TaSi(0001) [P63/mmc, #194], thickness t = 14.8 Å | PET-OMat-S (machine-learned potential) | surface formation energy: 1.35 J m⁻²
TiSiO4 [P2/c], (001) surface, 8.9 Å film | r²SCAN (remark: doubtful: it includes the strain energy of another functional's geometry) | surface formation energy: 1.34 J m⁻²
PdNiSi2(010) [Pmc21, #26], thickness t = 5.8 Å | GGA-PBEsol | surface formation energy: 2.03 J m⁻²
MgZn4SSe4(11-20) [R3m, #160], thickness t = 8.1 Å | PET-OMat-S (machine-learned potential) | surface formation energy: 0.32 J m⁻²
TaP [I41md], (110) surface, 5.9 Å film | r²SCAN (remark: doubtful: it includes the strain energy of another functional's geometry) | surface formation energy: 2.38 J m⁻²
PbSiGe2 [R3m], (11-20) surface, 8.3 Å film | MS2 (remark: doubtful: it includes the strain energy of another functional's geometry) | surface formation energy: 0.77 J m⁻²
CoCuAl3 [P3m1], (11-20) surface, 6.1 Å film | SevenNet-l3i5 (machine-learned potential) | surface formation energy: 1.45 J m⁻²
rock-salt TiN [Fm-3m], (001) surface, 8.5 Å film | PET-OMat-S (machine-learned potential) | surface formation energy: 1.10 J m⁻²
Ca2ZnSn(010) [Amm2, #38], thickness t = 6.5 Å | GGA-PBE | surface formation energy: 0.67 J m⁻²
cubic InN(110), thickness t = 12.5 Å | GGA-PBE | surface formation energy: 1.27 J m⁻²
TiHfCN(110) [P4/mmm, #123], thickness t = 4.5 Å | PET-OMat-S (machine-learned potential) | surface formation energy: 1.38 J m⁻²
stishovite (SiO2) [P42/mnm, #136], (001) face, thickness t = 5.3 Å | r²SCAN+D3(BJ) | surface formation energy: 1.30 J m⁻² [measured: SiO2 (phase not stated): mean surface energy 0.2577 J/m² (powder, filler surface in air, sum of dispersion and polar components, gravimetric wetting measurement)]
wurtzite InP(10-10), thickness t = 10.8 Å | PET-OMAD-S+D3(BJ) (machine-learned potential) | surface formation energy: 0.87 J m⁻² [measured: InP (F-43m): surface energy 0.86 J/m² (single crystal, (110) face, indentation bend fracture)]
rock-salt ZnO [Fm-3m], (001) surface, 8.5 Å film | MACE-MPA-0 (machine-learned potential) | surface formation energy: 0.68 J m⁻²
Mg2Zn3S5(11-20) [R3m, #160], thickness t = 5.8 Å | GGA-PBEsol | surface formation energy: 0.57 J m⁻²
TiAl [C2/m], (010) surface, 7.3 Å film | r²SCAN | surface formation energy: 2.03 J m⁻²
HfNi2Si2 [I4/mmm], (100) surface, 9.3 Å film | PET-OMat-S (machine-learned potential) | surface formation energy: 2.10 J m⁻²
In2Ga3P5(11-20) [R3m, #160], thickness t = 4.0 Å | PET-OMAD-S+D3(BJ) (machine-learned potential) | surface formation energy: 0.88 J m⁻²
Na3PN2O6 [Imm2], (010) surface, 10.5 Å film | GGA-PBEsol | surface formation energy: 0.18 J m⁻²
ZrTiSi4 [P21/m], (010) surface, 5.4 Å film | GGA-PBEsol (remark: doubtful: it includes the strain energy of another functional's geometry) | surface formation energy: 1.89 J m⁻²
L11 NiCu(10-10), thickness t = 4.4 Å | SevenNet-0 (machine-learned potential) | surface formation energy: 1.73 J m⁻²
Ru2ZnGe(110) [P4/mmm, #123], thickness t = 4.2 Å | vdW-DF-cx (remark: doubtful: it includes the strain energy of another functional's geometry) | surface formation energy: 2.07 J m⁻²
K2MoCl6(111) [Fm-3m, #225], thickness t = 11.2 Å | GGA-PBEsol | surface formation energy: 0.07 J m⁻²
rock-salt NbC(001) [Fm-3m, #225], thickness t = 4.4 Å | GGA-PBE (remark: doubtful: it includes the strain energy of another functional's geometry) | surface formation energy: 1.41 J m⁻² [measured: NbC (Fm-3m): mean surface energy 2.35 J/m²]
β-Si3N4(0001) [P63/m, #176], thickness t = 5.8 Å | DFT-LDA (remark: doubtful: it includes the strain energy of another functional's geometry) | surface formation energy: 3.13 J m⁻² [measured: Si3N4 (phase not stated): mean surface energy 1.8 J/m² (powder, clean, not oxidised)]
Al4AsSb3 [R3m], (11-20) surface, 6.4 Å film | r²SCAN | surface formation energy: 0.69 J m⁻²
RhCo(010) [Amm2, #38], thickness t = 7.4 Å | r²SCAN (remark: doubtful: it includes the strain energy of another functional's geometry) | surface formation energy: 2.30 J m⁻²
orthorhombic InS(001), thickness t = 3.9 Å | GGA-PBEsol | surface formation energy: 0.19 J m⁻²
CoNi2Si6(100) [Immm, #71], thickness t = 3.8 Å | DFT-LDA (remark: doubtful: it includes the strain energy of another functional's geometry) | surface formation energy: 1.82 J m⁻²
InCu3O2(0001) [R-3m, #166], thickness t = 6.5 Å | RPBE (remark: doubtful: it includes the strain energy of another functional's geometry) | surface formation energy: 0.05 J m⁻²
Ni2B [I4/mcm], (101) surface, 8.0 Å film | vdW-DF-cx (remark: doubtful: it includes the strain energy of another functional's geometry) | surface formation energy: 2.80 J m⁻²
zinc-blende ZnSe [F-43m], (110) surface, 6.0 Å film | PET-OMAD-S (machine-learned potential) | surface formation energy: 0.43 J m⁻² [measured: surface energy 0.6 J/m² ((110) face, fracture energy, fracture experiments)]